DFT results

r2SCAN on HSE06 geometries gives vanadium substituting for Si neighboring Cl substituting for C in 4H-SiC (4H polytype, charge +2, spin 1, on the quasi-cubic site of C and the quasi-cubic site of Si, about C3v symmetry, nucleus: C with 4 Si at 1.87 to 1.89 Å, 4.02 Å from the atom with the most spin, mean of 6 alike) (remark: in a test radical the isotropic part was over 25% off the all-electron value) an A_iso(¹³C) of 4.00 MHz and a dipolar ¹³C hyperfine coupling constant T (A∥ = a_iso + 2T) of 0.55 MHz.
r2SCAN on HSE06 geometries predicts that a C vacancy neighboring substitutional Si in diamond (C) (charge +1, spin 1/2, about C2h symmetry, nucleus: C with 4 C at 1.54 to 1.56 Å, 2.49 Å from the atom with the most spin, mean of 2 alike) (remark: in a test radical the isotropic part was over 25% off the all-electron value) has an A_iso(¹³C) of 7.81 MHz and a dipolar ¹³C hyperfine coupling constant T (A∥ = a_iso + 2T) of 2.27 MHz.